Computed values

Formula  Symmetry  Functional  Remark  Result
W₃Ta in contact with a-ZrO₂  -  r2SCAN with HSE06 band edges  a learned potential made the glass; doubtful  hole barrier 3.96 eV
AlBiCdTe  R3m  r2SCAN  -  smallest cell that fits Si(001) within 2% 178 Å²; strain at the best simple match to Si(001) 9.5 %
Pm-3m SmRh(100) on Pbca PdS2(001)  -  r2SCAN+rVV10  -  shortest distance across 2.25 Å; interface dipole -0.722 eV
Nb(111) covered by Zr₃O(0001), fit 3  -  r2SCAN+rVV10  -  work of separation 3.73 J/m²; shortest distance across 2.67 Å; contact potential 0.583 eV
KSmS₂(10-14) covered by AlInAs₂(100) [zincblende (110)]  -  r2SCAN+rVV10  -  work of separation 0.629 J/m²; shortest distance across 2.33 Å; interface dipole 1.63 eV
Ba₂Bi₂O₅(10-1) covered by TaAs₂(100)  -  r2SCAN+rVV10  -  shortest distance across 1.82 Å; interface dipole 2.23 eV
1L-CaI₂/1L-Bi₂Te₂S  -  r2SCAN+rVV10 with HSE06 band edges  this method failed a lab check: barrier for holes  hole barrier from the lower sheet into the upper 1.45 eV
GaP(110) covered by MoN(10-10)  -  r2SCAN+rVV10  this method failed a lab check: work of separation  work of separation 2.19 J/m²
Rh(111) on Sc2Si2O7(111) (thortveitite structure)  -  r2SCAN+rVV10 with HSE06 band edges  -  electron barrier 2.79 eV
ZnO(0001)A covered by MgO₂H₂(0001), fit 2  -  r2SCAN+rVV10  -  work of separation 0.799 J/m²; shortest distance across 1.88 Å; interface dipole -2.03 eV
Au(100)/ZnGa₂O₄(100) interface  -  r2SCAN+rVV10 with HSE06 band edges  this method failed a lab check: a barrier's change between two metals on one substrate  electron barrier 0.419 eV; hole barrier 4.00 eV
LaBi(100)/CdZnTe₂(100) [zincblende (110)] interface  -  r2SCAN+rVV10 with HSE06 band edges  this method failed a lab check: a barrier's change between two metals on one substrate  electron barrier 0.715 eV; hole barrier 0.815 eV
RbAgO(110) covered by Bi₂GeTe₄(0001)  -  r2SCAN+rVV10  -  work of separation 0.303 J/m²; shortest distance across 3.40 Å; interface dipole 1.17 eV
Au in Cu at 600 K  -  r2SCAN  -  free energy of segregation to grain boundaries -0.319 eV; segregation energy at the deepest site -0.631 eV; volume added per dissolved atom 7.04 Å³
Pnma PtSi(011) on P63/mmc YCuO2(10-10)  -  r2SCAN+rVV10  this method failed a lab check: work of separation  work of separation 1.70 J/m²
1L-W₀.₇₅Mo₀.₂₅Se₂/1L-WTeSe  -  r2SCAN+rVV10 with HSE06 band edges  -  electron barrier from the lower sheet into the upper 0.295 eV
InTi4N3  P63/mmc  r2SCAN  -  shear modulus 143 GPa; Young's modulus 348 GPa
Na₄OI₂(001) covered by Al(100)  -  r2SCAN+rVV10  -  shortest distance across 3.57 Å; interface dipole 0.456 eV
NdAlO₃(01-12) covered by SrBi₂Ta₂O₉(100)  -  r2SCAN+rVV10  -  shortest distance across 2.11 Å
P6/mmm NdGa2(0001) on P63mc CdSe(0001)B, fit 3  -  r2SCAN+rVV10 with HSE06 band edges  this method failed a lab check: a barrier's change between two metals on one substrate; 4f levels left out  electron barrier 0.0884 eV; hole barrier 1.37 eV
VFeSb(100) covered by PbS(100)  -  r2SCAN+rVV10  -  work of separation 2.05 J/m²; shortest distance across 2.32 Å; interface dipole -0.220 eV
hexagonal MoTe₂(0001) covered by Li₂O(111), fit 2  -  r2SCAN+rVV10  -  work of separation 0.323 J/m²; shortest distance across 2.98 Å; interface dipole -0.517 eV
InNbO₄(11-1) covered by HgCdO₂(11-1)  -  r2SCAN+rVV10  -  work of separation 1.44 J/m²; shortest distance across 2.12 Å; interface dipole -1.54 eV
NiSi(111) covered by PdCoO₂(0001)  -  r2SCAN+rVV10  -  work of separation 5.15 J/m²; shortest distance across 2.21 Å; contact potential -0.334 eV
KSmS₂(0001) covered by MgAg(111)  -  r2SCAN+rVV10  -  shortest distance across 3.34 Å; interface dipole 1.68 eV
hexagonal BN(0001) covered by Ni(111)  -  r2SCAN+rVV10  -  shortest distance across 2.12 Å; interface dipole 1.60 eV
Fe7Al  I4/mmm  r2SCAN  -  mass that the first step takes up as Al 2.6 %
Ni₃P(110)/Zn₂V₂O₇(110) interface, fit 2  -  r2SCAN+rVV10 with HSE06 band edges  this method failed a lab check: a barrier's change between two metals on one substrate  electron barrier 0.320 eV; hole barrier 3.13 eV
Fm-3m Al(110) on C2/c Y2SiO5(10-1)  -  r2SCAN+rVV10 with HSE06 band edges  this method failed a lab check: a barrier's change between two metals on one substrate  electron barrier 1.58 eV; hole barrier 4.98 eV
P63mc MgTe(10-10) on I4/mmm Tb2O2Te(101)  -  r2SCAN+rVV10  -  work of separation 0.833 J/m²; shortest distance across 1.97 Å; interface dipole 2.78 eV
AlN(10-10) covered by NaF(100)  -  r2SCAN+rVV10  -  work of separation 1.24 J/m²; shortest distance across 1.83 Å; interface dipole -3.20 eV
SrMg₂Sb₂(0001)/trigonal SiO₂(10-10) heterointerface  -  r2SCAN+rVV10 with HSE06 band edges  -  valence offset (film less substrate) 4.61 eV; conduction offset (film less substrate) -1.96 eV